We ran OFR2 on NbPtPd4 in Cmmm, #65 and found that its D(E) averaged from about 0.2 eV below to about 0.2 eV above E_F is 0.706 states/eV per atom.
When a thin film exposing the (111) face of IrRh3 (ca. 11 Å thick, outermost iridium exchanged for platinum) is calculated with HSE06 hybrid DFT, the D(E) averaged from about 0.2 eV below to about 0.2 eV above E_F is 0.966 states/eV per atom.
When AgCu3 in Imma is calculated with optPBE-vdW, the D(E) averaged from about 0.2 eV below to about 0.2 eV above E_F is 0.278 states/eV per atom.
When a thin film exposing the (100) face of La2AgSn2 (ca. 8 Å thick, in the ordered crystal's own setting, outermost La sites occupied by Ce) is calculated with GGA-PBEsol, the D(E) averaged from about 0.2 eV below to about 0.2 eV above E_F is 2.361 states/eV per atom, the degree of spin polarisation around E_F is 70.58 % and the maximum local spin moment is 1.088 Bohr magnetons.
When the V8Ir(100) surface in I4/mmm, #139 (13.3-Å-thick slab) is calculated with GGA-PBEsol, the D(E) averaged from about 0.2 eV below to about 0.2 eV above E_F is 1.148 states/eV per atom.
When CoNi3 in P-6m2 is calculated with HSEsol (remark: doubtful: the cells may be in different spin or electronic states, so their differences needn't come from the stated change), the D(E) averaged from about 0.2 eV below to about 0.2 eV above E_F is 0.483 states/eV per atom, the degree of spin polarisation around E_F is -59.06 % and the maximum local spin moment is 2.119 Bohr magnetons. In the lab, CoNi3 (Fm-3m) shows an ordered moment of 1.9 μB (for Co, neutron diffraction).
We ran HSE06 hybrid DFT on a (100) film of ScRhPtIn (about 11 Å thick, with Ga for the outermost In) and found that its D(E) averaged from about 0.2 eV below to about 0.2 eV above E_F is 0.305 states/eV per atom.
When BaMnFeAs2 in I-4m2, #119 is calculated with WC, the D(E) averaged from about 0.2 eV below to about 0.2 eV above E_F is 1.046 states/eV per atom, the degree of spin polarisation around E_F is -31.92 % and the maximum local spin moment is 3.524 Bohr magnetons.